{"formula": "InGaZnO₄ in a low-density amorphous state at 5.24 g/cm³", "case": "O atom (bonded to 1 Ga and 2 Zn; 3.65 Å from the defect) at an O vacancy (charge +2; the missing O was bonded to 1 In, 1 Ga and 1 Zn; nearest metals Ga at 2.4 Å, In at 2.5 Å, Zn at 2.6 Å, Ga at 2.8 Å and Zn at 3.3 Å)", "xc": "HSE06 on r2SCAN geometries", "remark": "such values missed their lab check; a learned potential made the glass", "C_Q(¹⁷O) [MHz]": 3.38}
{"formula": "a-InGaO (In:Ga = 2:1)", "case": "O atom (bonded to 3 In and 1 Ga; 3.33 Å from the defect) at interstitial H (charge -1; as H on metal; nearest metals In at 1.9 Å, In at 2.0 Å, In at 2.3 Å, Ga at 3.2 Å and In at 3.3 Å)", "xc": "LAK on r2SCAN geometries", "remark": "such values missed their lab check; a learned potential made the glass; usually not the lowest form at this charge", "C_Q(¹⁷O) [MHz]": -2.44}